DFT results

| compound | space group | case | method | remark | result |
|---|---|---|---|---|---|
| H abstraction from adsorbed SiH3OC(CH3)(CHC(CH3)(O)), giving SiH2OC(CH3)(CHC(CH3)(O))* + H*, on Ir(211) | - | - | harmonic transition-state theory on rev-vdW-DF2 | this method missed its lab check on barriers; a pose with a barely broken bond is lower; it probably has a faster way to split; the saddle is mainly another motion than the bond's breaking | log10 of the reverse rate constant in s⁻¹ at 300 °C, per site at unit coverages -4.3 |
| OH-terminated amorphous HfO2 (6.7 OH nm⁻²) | - | reacted Sn(NMe2)4 (turned into C8H25N4Sn (with H from the slab, on Hf and O)), adsorbate coverage of 0.84 per nm² | r2SCAN on r2SCAN+rVV10 geometries | one small patch, and a learned potential made the glass; other products may be lower | vacuum-level shift upon adsorption (vs. the adsorbate-free surface) -0.47 eV |
| OH-terminated amorphous SiO2 (4.1 OH nm⁻²) | - | I atom (bonded to Hf; I-Hf 2.82 Å; one of 2 alike) of intact adsorbed HfI4, adsorbate coverage of 0.69 per nm² | HSE06 ΔSCF on r2SCAN+rVV10 geometries | its lab check passed, but had no case like this; one small patch, and a learned potential made the glass; the surface is metastable, as it has a lower form | I 3d5/2 binding energy (referenced to the vacuum level of the adsorbate-free surface, calibrated to one measured line) 624.23 eV |
| wurtzite AlN | P63mc | V on Al's site, neutral, 2 unpaired electrons | DFT (PBEsol) | - | V-N bond length (3 nearest N atoms) 1.95 Å; force constant k of the V–N stretch (3 nearest N atoms) 9.6 eV/Å²; interatomic distance r(V–N) to the 4th closest N atom 2.01 Å; bond-stretching force constant k between V and its 4th closest N atom 6.9 eV/Å² |
| (2×1) phase of H-covered Si(001) | - | reaction SnH4(g) + H* → SnH3* + H2(g) (exchange with a surface group; the two bonds swap partners) at a surface Ge atom next to Si, periodic surface cell, 2.36 nm² | rev-vdW-DF2//r2SCAN+rVV10 | not checked against measurements | E_ads of the unreacted molecule (negative = bound) -0.22 eV; overall reaction energy, from separated reactants to separated products -0.69 eV; pre-desorption reaction energy, from separated reactants to adsorbed products -0.71 eV; desorption energy of the gas-phase product 0.03 eV |
| amorphous InGaZnO4 (cooled at 270 K/ps) | - | O atom (bonded to 2 Ga and 1 Zn; 3.22 Å from the defect) at an O vacancy (charge 0; the missing O was bonded to 1 In and 2 Zn; nearest metals Zn at 1.7 Å, Zn at 1.7 Å, In at 2.5 Å, Ga at 3.6 Å and Zn at 3.6 Å) | r2SCAN meta-GGA | not checked against measurements; a learned potential made the glass; with the core hole its sign may differ | ΔE_B(O 1s, initial state) with respect to the pristine-film O average 0.11 eV; initial-state oxygen 1s core-electron binding energy minus that of the same atom without the defect -0.11 eV |
| bare (0001) face of ruthenium | - | reaction EtSH → C2H5S* + H* (EtSH = ethanethiol), simulation cell cross-section 1.01 nm² | RPBE//r2SCAN+rVV10 | not checked against measurements | reaction energy from the separated reactants to the adsorbed products -1.98 eV |
| rupture of the Si–O bond of Si(OSiH3)2F-OSiH3 (a molecular model of SiO2) by H2PO4⁻-assisted water attack in aqueous medium | - | associative pathway, 3 additional explicit waters, etchant concentration 1 mol/L | r2SCAN-D4/SMD//B3LYP-D4 | this method missed its lab check | Gibbs free energy barrier at 25 °C (largest rise from the reactants or any preceding minimum) 51.5 kJ mol⁻¹; log10 of the Eyring rate constant per bond (s⁻¹) at 25 °C and 1 M etchant 3.8 |
| SiClI3* on Si-terminated Mo5Si3(110) | - | - | r2SCAN+rVV10//rev-vdW-DF2 | the same calculation in rev-vdW-DF2 missed its lab check on binding energies; some starts fell apart, so it may be short-lived | harmonic ΔG_ads at 200 °C, 10 Pa -1.05 eV; harmonic ΔG_ads at 300 °C, 10 Pa -0.78 eV; harmonic ΔG_ads at 400 °C, 10 Pa -0.50 eV |
| gaseous FeCl | - | - | PBE0-D3(BJ) | a ground state's spin is unsure | dipole moment 4.27 D; E_HOMO -5.61 eV; computed energy difference between the LUMO and the HOMO 2.37 eV; zero-point energy (ZPE) 2.5 kJ mol⁻¹; standard molar entropy S°_m(298 K) 249 J/(mol K); harmonic wavenumber of the most intense infrared absorption 417 1/cm |
| amorphous TiO2 surface with an OH density of 4.1 nm⁻² | - | reaction Ru(tmm)(CO)3 → Ru(tmm)(CO)2* + CO (Ru(tmm)(CO)3 = tricarbonyl(trimethylenemethane)ruthenium) at a full inhibitor layer of 3-hexyne (bound by hexyne + H* → C6H11*; 2.7 per nm²), less one molecule per cell,, simulation cell cross-section 1.46 nm² | rev-vdW-DF2//r2SCAN+rVV10 | not checked against measurements; one patch of a glass that a learned potential made | reaction energy from the separated reactants to the adsorbed products 0.74 eV |
| amorphous In-Ga-Zn oxide (In:Ga:Zn = 2:1:1) | - | O atom (bonded to 2 In, 1 Ga and 1 Zn; 2.89 Å from the defect) at an O vacancy holding one H (charge -1; as H on metal; the missing O was bonded to 3 In and 1 Zn; nearest metals Zn at 1.9 Å, In at 2.2 Å, In at 2.2 Å, In at 2.8 Å and Zn at 3.5 Å) | r2SCAN meta-GGA | such values missed their lab check; a learned potential made the glass; it may ionize in a larger cell; metals trap two of the electrons, and in HSE06 such forms are almost never as stable as charge +1 | nuclear quadrupole coupling constant C_Q of ¹⁷O -2.18 MHz; electric field gradient asymmetry parameter 0.53 |